Crystal	Symmetry	Theory	Bulk modulus [GPa]
CuTaSe2	P63mc	r2SCAN+rVV10	117
LiAlO2	Pmmn	DFT (r2SCAN)	159